crystal & space group & case & theory & remark & result \\
\hline
ordered Hf0.25Ti0.75Si2 & C222 & +2% biaxial strain in (001), no Poisson relaxation & PBEsol & doubtful & energy relative to the unstrained cell 12.74 meV/atom \\
V4W4SnSi3 & P-43m & at the lattice parameters of V4Co4SnSi3 & vdW-DF-cx & - & net moment 0.23 μB per atom \\
Ba2CoAlO5 & Imma & - & r2SCAN & - & net moment 0.00 μB per atom \\
ordered In0.5Al0.5As & Amm2 & - & RPBE & - & volume 22.4 Å³ per atom \\